Simulation summary

## orthorhombic Rb₂PtO₂ in No. 71
PBEsol results
average volume per atom: 17.8 A^3/atom

## AgCuAl2Te4 in I-4, +2% biaxial strain in the (100) plane
r²SCAN+rVV10+SOC results
average volume per atom: 29.0 A^3/atom